Calculated properties

1. RhIrBaC₂ [I4̄m2, no. 119]: PET-OMat-S (machine-learned potential) volume 16.6 Å³ per atom
2. Ga₂LuN₃ [Imm2, no. 44]: PBEsol calculated smallest direct gap 2.172 eV
3. Al₂InPAs₂ [I4̄m2, no. 119], under 1 GPa: r2SCAN lattice constant a 4.043 Å, lattice constant c 17.18 Å, density 4.136 g/cm³, mean distance to the nearest neighbour 2.448 Å, shortest distance from As to its first shell of neighbours 2.442 Å, longest distance from As to its first shell of neighbours 2.594 Å
4. PtPbBiO6 [P312], +2.4% biaxial strain in the (0001) plane, other dimensions held: PBEsol density of states within about 0.2 eV of the Fermi level 0.496 states/eV per atom, energy relative to the unstrained cell 14.12 meV/atom, mean in-plane stress, positive in tension 6.248 GPa
5. RbBrF₂ [P6₃/mmc, no. 194], under biaxial strain of -1% in the (0001) plane: SevenNet-0 (machine-learned potential) (remark: without LO-TO splitting) highest zone-center phonon frequency 429 cm⁻¹
6. InAu₂Mg₃ [P4/mmm, no. 123]: r²SCAN+SOC formation energy -0.47 eV per atom
7. SnZrHfSe₆ [P312, no. 149], under biaxial strain of -0.5% in the (0001) plane: rVV10 lowest optical phonon at the zone centre (negative if imaginary) 34.22 cm⁻¹
8. SnPd₂Lu [Fm3̄m, no. 225], +1.5% shear, axes [001] and [110]: r2SCAN (remark: without LO-TO splitting) highest zone-center phonon frequency 141 cm⁻¹
9. B3 beryllium telluride, +6.75% shear, axes [110] and [001]: r2SCAN static dielectric constant 8.3
10. CdCs₂S₂ [Ibam, no. 72], ε_biax = +1.6% in the (010) plane, all other strains zero: r²SCAN50 calculated band gap 5.56 eV
11. TiNbSnC [P63mc]: HSE06 volume 15.0 Å³ per atom
12. Zr₃Lu [Pmm2, no. 25]: r²SCAN+D3(BJ) (remark: doubtful: the average over energy may be far from the value at the Fermi level itself, and can even change the other way) density of states within about 0.2 eV of the Fermi level 0.791 states/eV per atom, mean Fermi velocity 2.832 10⁵ m/s
13. MgPbSSe [P4̄m2, no. 115]: PBEsol lowest optical phonon at the zone centre (negative if imaginary) -44.87 cm⁻¹
14. GaAl₄P₄Bi [R3m, no. 160]: PET-OMat-S (machine-learned potential) lowest optical phonon at the zone centre (negative if imaginary) 37.22 cm⁻¹
15. AlRh₂Ta [P4/mmm, no. 123]: r2SCAN volume 14.4 Å³ per atom
16. Ga₂Cu₂ScMg [P3̄m1, no. 164]: RPA@r²SCAN formation energy -0.38 eV per atom